## amorphous In-Ga-Zn oxide (In:Ga:Zn = 10:1:1), O atom (of a hydroxyl; neighbours Zn at 1.93 Å (which has 5 O), In at 2.08 Å (6 O); H at 0.996 Å; 1.0 Å from the defect) at interstitial H (charge +1; as a hydroxyl; nearest metals In at 2.6 Å, In at 2.6 Å, Zn at 2.7 Å, In at 2.8 Å and In at 3.3 Å), 1 eV broadening, energy scale calibrated to ZnO's measured peak
r2SCAN with a full core hole results
remark: not checked against measurements; a learned potential made the glass
absolute height of the 1st of 3 peaks in the oxygen K-edge absorption spectrum: 0.83 Mb
σ_peak (O K-edge, 2nd of 3 peaks): 0.92 Mb
O K-edge XANES intensity at the top of peak 3 of 3 (as a cross section): 0.86 Mb

## gas-phase protolysis MgCp2 + HCl → MgCpCl + CpH
CCSD(T)//ωB97X-D3(BJ) results
ΔH of reaction at 298 K: -30.6 kJ/mol

## hydroxylated α-Al2O3(0001), with 5.1 terminal OH and 5.1 bridging OH per nm², C atom (in C9H24HfN3; bonded to 2 H, N and C; one of 3 alike) of the adsorbed product of the step O-H* + Hf(NEtMe)4 → O-Hf(NEtMe)3* + HNEtMe, coverage 0.73 per nm²
HSE06 ΔSCF on r2SCAN+rVV10 geometries results
remark: not checked against measurements; the product may have lower forms
C 1s CLS relative to C bonded to 2 H, one N and one C in an isolated Hf(NEtMe)4 molecule: -0.39 eV

## reaction Pt(CH3)3(Cp)* → Pt(CH3)3* + (Cp)* on Pt(111)
harmonic transition-state theory on r2SCAN+rVV10//rev-vdW-DF2 results
remark: the same calculation in rev-vdW-DF2 missed its lab check on barriers; only an estimate, as no saddle converged
200 °C forward rate constant, log10(k/s⁻¹): 8.2
300 °C forward rate constant, log10(k/s⁻¹): 9.1
400 °C forward rate constant, log10(k/s⁻¹): 9.6
log10 of the backward rate constant in site⁻¹ s⁻¹ at 300 °C and unit coverages: -13.8
log10 of the reaction probability per gas-surface collision at 300 °C: 0.0

## amorphous indium zinc oxide with an atomic In:Zn ratio of 5:1, In atom (bonded to 5 O; 3.51 Å from the defect) at an O vacancy holding two H (charge 0; as two H on metals; the missing O was bonded to 2 In and 1 Zn; nearest metals Zn at 2.0 Å, In at 2.2 Å, In at 2.5 Å, Zn at 2.7 Å and In at 3.5 Å)
HSE06 on r2SCAN geometries results
remark: such values missed their lab check, which had only other elements; a learned potential made the glass; includes a lasting rearrangement of the glass
¹¹⁵In quadrupolar coupling constant C_Q: -188 MHz

## monoclinic HfO2(-111) after chlorination, with terminal and bridging Cl densities of 2.3 and 6.9 per nm², recoil ejection of O from the surface, O bound to the surface by 3 O-Hf bonds and 2.20 Å lower than the top atom of the slab, kicked 50° off the outward normal along a random unobstructed azimuth, 1.31 nm² lateral cell, 0 K
r2SCAN molecular dynamics results
remark: not checked against measurements; may be off, as the trajectory didn't conserve energy well
outward kinetic energy of escaped oxygen (estimated, 14.02 eV recoil): 0.21 eV

## the reaction Mo(HN(CH3)2)(N(CH3)2)3N* → Mo(N(CH3)2)3N* + HN(CH3)2* on Mo/N-terminated β-Mo2N(001)
RPBE//rev-vdW-DF2 results
remark: only an estimate, as no saddle converged
forward barrier E_a,fwd, referenced to the adsorbed reactant: 0.54 eV

## proton-coupled electron transfer [TiOF(H2O)4]⁺ + e⁻ + H⁺ → [TiF(OH)(H2O)4]⁺ in water
LC-ωPBE-D3(BJ)/SMD//B3LYP-D4 with no outer waters results
remark: the same calculation in ωB97M-V/SMD missed its lab check; the method's mean absolute error on like measurements is 0.44 V
standard electrode potential relative to the standard hydrogen electrode (SHE): 0.18 V

## gaseous TiClBr, name: bromochlorotitanium
binary-encounter-Bethe (BEB) theory on G0W0 levels//ωB97X-D3(BJ) results
remark: not checked against measurements
maximum total electron ionization cross section σ_max: 11.8 Å²
electron energy at the ionization cross section maximum: 64 eV

## OsAl (space group No. 221), Re substitutional on Os, element-rich limits at μ_i = μ_i(pure element) or where a vacancy formation energy reaches zero, other compounds neglected
RPBE on r2SCAN geometries results
remark: not checked against measurements
solution energy of Re under Os-rich conditions, relative to bulk Re: 0.70 eV
solution energy of Re under Al-rich conditions, relative to bulk Re: -0.03 eV

## amorphous Ga2O3 (a-Ga2O3), O atom (bonded to 2 Ga; 3.69 Å from the defect) at an O vacancy (charge 0; the missing O was bonded to 3 Ga; nearest metals Ga at 2.1 Å, Ga at 2.1 Å, Ga at 2.3 Å, Ga at 3.0 Å and Ga at 3.2 Å)
LAK on r2SCAN geometries results
remark: such values missed their lab check; a learned potential made the glass
¹⁷O QCC (C_Q): 5.19 MHz

## thermal ALD of NiAl on Al-terminated NiAl(100) using Ni(Me-amd)2 followed by Al(CH3)2Cl and then H2, doses: 10 Pa for 2 s then 100 Pa for 10 s then 100 Pa for 10 s, with 5 s purges, Me-amd: N,N'-dimethylacetamidinate
a mean-field microkinetic model on optB88-vdW//rev-vdW-DF2 (worse than guessing on published processes) results
remark: this model missed its lab check; growth from the precursor alone may be false; the precursor already loosens a ligand as it lands; the model has no sink for the precursor's carbon, so any that stays limits growth; unlimited, CVD-like growth from an endless supply of gas, off the film's composition, with solid C favoured
net Al GPC at 300 °C: 21 atoms/nm²
net Ni GPC at 300 °C: 1300 atoms/nm²

## MgZnO2 (space group No. 26), Si substitutional on Zn, ordered phase of the alloy, optimal growth conditions for incorporation, chemical potentials of -3.1 eV (Si) and 0 eV (Zn) relative to their elemental references
r2SCAN with HSE06 band edges results
remark: the host itself is unstable; the chemical potentials are unsure; not checked against measurements
formation energy E_f of the defect with charge +2 for a Fermi level at the top of the valence band: -4.69 eV
midgap formation energy: -0.83 eV

## a free-standing (100) film of 6 cation layers cut from polar orthorhombic (Pca21) ZrO2, polar axis c, 1×2 cell, bare, doped with 1 Y for Zr and 1 interstitial H per 51 Å² cell, dopants in the middle layers
r2SCAN on r2SCAN+rVV10 geometries results
remark: not checked against measurements; the doped film is only metastable
E_sol (bixbyite Y2O3 and H2O consumed, monoclinic ZrO2 released): 0.286 eV per Y
magnitude of the change in the vacuum-level step ΔE_vac due to doping: 0.35 eV

## amorphous Ga-Zn oxide (Ga:Zn = 1:5), O atom (bonded to 4 Zn; 3.07 Å from the defect) at interstitial H (charge -1; as a hydroxyl; nearest metals Zn at 2.2 Å, Zn at 2.4 Å, Zn at 2.4 Å, Zn at 2.4 Å and Zn at 2.8 Å)
r2SCAN meta-GGA results
remark: not checked against measurements; a learned potential made the glass; it may ionize in a larger cell; metals trap two of the electrons, and in HSE06 such forms are almost never as stable as charge +1; includes a lasting rearrangement of the glass; without the cell's charged background, about 0.2 eV higher per unit of positive charge; with the core hole its sign may differ
initial-state O 1s core-level binding energy shift relative to the O average in the defect-free film: -0.13 eV
initial-state ΔBE(O 1s) vs. the same atom without the defect: -0.40 eV

## Ta2Si (space group No. 140), free-standing 0.64 nm diameter [001] nanowire, 10-atom Ta6Si4 repeat unit
RPBE on rescaled r2SCAN geometries results
remark: not checked against measurements
energy per atom relative to the bulk crystal at 0 K (excess atoms referenced to diamond-structure Si): 1.512 eV per atom
0 K surface excess energy per nominal area with a diamond-cubic silicon reservoir for off-stoichiometric atoms: 2.36 J/m^2